| formula | case | method | remark | density of atomic contacts across the interface between film-side Zr and electrode-side N [per nm²] | minimum distance between Zr in the film and N in the electrode [Å] | avg. contact length, film Zr to electrode N [Å] | density of atomic contacts across the interface between film-side Zr and electrode-side W [per nm²] | minimum distance between Zr in the film and W in the electrode [Å] | avg. contact length, film Zr to electrode W [Å] |
|---|---|---|---|---|---|---|---|---|---|
| a shorted capacitor of polar (Pca21) Hf0.5Zr0.5O2 (001) between N-ended WN(0001) electrodes | 8 cation planes thick, ordered alloy, NiAs-type WN strained to fit the film, abrupt single-domain model, polarization counted from cubic fluorite, at the interface that the polarization points toward | r2SCAN+rVV10 | not checked against measurements; the electrode is strained by up to 7.2%; the relaxation didn't fully converge; an electrode reconstructed; the film reconstructed here | 7.6 | 2.19 | 2.35 | 11.4 | 3.01 | 3.40 |